DFT results

1. SnSi2Ge3 (P3m1), neutral Ge-on-Sn antisite, 24-atom cell, from the pure elements: r2SCAN formation enthalpy -0.31 eV